First-principles data

1. interstitial Co in amorphous La₂O₃, in charge state +1, mean value across supercells: HSE06 on r2SCAN geometries (remark: not checked against measurements; a learned potential made the glass; the glass settles at the lowest site, which raises the barrier; a lower path may be missing) barrier to diffuse 10 Å from its lowest-energy site 2.87 eV
2. the first transition state in the aqueous cleavage of the Ti-O bond of Ti(OH)3-OTi(OH)3 (a cluster model of TiO2) by HF, 2 further explicit waters, etchant at 1 mol/L, a path on which the metal first binds the new group; at this point: Ti-F forms: B3LYP-D4/C-PCM distance between the central Ti and the leaving O 1.806 Å, imag. freq. (abs. value) 122 cm⁻¹, titanium–fluorine separation along the forming bond 2.777 Å, entering group–reaction centre–leaving group angle 80 °
3. zinc blende Si₀.₅Ge₀.₅, substitutional Au impurity at the Si site (Au(Si)), alloy with ordered site occupancy, spin-only moment 0 μ_B at charge state -1, 1 μ_B at charge state -2: r²SCAN (remark: the spin is unsure; the same atoms are lower as another defect; one charge would lose its carrier to a band; such barriers missed their lab check, and real ones can be far lower) classical barrier for electron capture at charge state -1 (configuration-coordinate diagram) 0.03 eV, non-radiative electron-capture barrier by Marcus theory, starting from charge state -1 0.03 eV, Marcus hole-capture barrier, q = -2 1.59 eV
4. amorphous La2Si2O7, reaction Si-O + HBr → Si-Br + H-O of one molecule with one Si-O bond, at one 1.66 Å bond picked as typical, with the attacked Si bonded to 4 O, and the leaving O to 2 Si at an angle of 118° to the bond, in the product: r2SCAN+rVV10 (remark: a learned potential made the glass; other bonds change too) Si–O distance (attacked atom to leaving atom) 3.30 Å, Si···Br separation of the attacked centre and the guest molecule's Br 2.26 Å, internuclear distance r from the transferred H to the Br of the attacking molecule 2.95 Å, interatomic distance between the departing O and the migrating H 0.98 Å
5. O vacancy near the interface of SiO₂ on the polar faces of Al₀.₂₅Ga₀.₇₅N, 1.1 Å into the amorphous SiO2 from interface 2, the N face, (000-1), of Al0.25Ga0.75N against SiO2, total charge 0, reaction: Si-Si + a free H atom → Si• + H-Si, or a bridge of H: r2SCAN + transition-state theory with a kT/h prefactor (remark: one path at one site in one model; not checked against measurements) log10 of the zero-point-energy-corrected forward reaction frequency in Hz (s⁻¹) at 125 °C 6.8, log10 of the zero-point-energy-corrected forward reaction frequency in Hz (s⁻¹) at 400 °C 9.5, base-10 logarithm of the reverse rate constant (s⁻¹) including zero-point energy at 125 °C -6.3, base-10 logarithm of the reverse rate constant (s⁻¹) including zero-point energy at 400 °C 1.8
6. vacancy-compensated La-doped HfO₂ in the antipolar Pbca structure, 6.25% La on cation sites, 1.56% V_O on O sites, film constrained in plane to the (001) net of the polar phase, biaxially strained by +3%, own lowest-energy orientation, alloy modeled by one Hf₃₀La₂O₆₃ SQS: LDA (remark: not checked against measurements) relative energy (polar Pca2_1 film = 0) -29.6 meV per formula unit
7. SiO₂(101) (α-cristobalite, 4.9 single silanols/nm²), band of the antisymmetric deformation of CH3 bonded to Si (6 modes per cell) at the reacting site before the step O-SiMe3* + InMe3 → O-InMe2* + SiMe4 (earlier: SiMe3(NMe2) binds at O-H and loses NMe2 as HNMe2), 1.6 nm² per periodic cell: PBEsol (remark: not checked against measurements) integrated IR absorption intensity per cell, polarised along the surface normal 11 km/mol
8. bare non-crystalline HfO₂, S atom (in SH; bonded to H, and to Hf of the surface; accepting an H bond from O) of reacted H2S (split into SH (on Hf) and H (on O)), at a coverage of 0.84/nm²: PBEsol ΔSCF on r2SCAN+rVV10 geometries (remark: not checked against measurements; one small patch, and a learned potential made the glass; other products may be lower) S 2p3/2 CLS relative to S coordinated to 2 H in an isolated H₂S molecule -3.22 eV